Simulation summary

Q: What does r2SCAN meta-GGA give for Sr2PbO3 (Immm)?
A: The formation energy is -2.19 eV per atom.

Task: estimate the r2SCAN+D4 result for Al2PSb (R3m) (remark: doubtful: it includes the strain energy of another functional's geometry).
Answer: formation energy -0.39 eV per atom

Task: estimate the SevenNet-0 (machine-learned potential) result for ordered Hf0.75Zr0.25N (P-6m2).
Answer: formation energy -1.74 eV per atom

Task: estimate the r2SCAN meta-GGA result for Mo2RuCu (P4mm).
Answer: formation energy 0.22 eV per atom

Task: estimate the DFT (PBEsol) result for TiMo (Pm-3m).
Answer: formation energy -0.05 eV per atom

Task: estimate the DFT-LDA result for NbMo (Pm-3m).
Answer: formation energy -0.13 eV per atom

Task: estimate the DFT-LDA result for AlBNSb (R3m).
Answer: formation energy -0.33 eV per atom

Q: What does PET-OMat-S (machine-learned potential) give for GaAl2P2As (Cm)?
A: The formation energy is -0.51 eV per atom.

Task: estimate the SCAN result for ScC2 (P6/mmm).
Answer: formation energy 0.40 eV per atom

Q: What does DFT (PBEsol) give for HfPd2Ga (Fm-3m)?
A: The formation energy is -0.76 eV per atom.

Task: estimate the r2SCAN+SOC result for TiTaC (R3m) (remark: doubtful: it includes the strain energy of another functional's geometry).
Answer: formation energy -0.69 eV per atom

Task: estimate the DFT (PBEsol) result for Sc2InAlN4 (R3m).
Answer: formation energy -1.28 eV per atom

Q: What does DFT-LDA give for MoVC2 (R-3m) (remark: doubtful: it includes the strain energy of another functional's geometry)?
A: The formation energy is -0.23 eV per atom.

Q: What does DFT-LDA give for AlNbO4 (C2/c)?
A: The formation energy is -3.18 eV per atom.

Q: What does r2SCAN meta-GGA give for TaNbC (P3m1)?
A: The formation energy is -0.68 eV per atom.

Q: What does PET-OMat-S (machine-learned potential) give for FeSeS (P2/m) (1 + 1 superlattice)?
A: The formation energy is -0.40 eV per atom.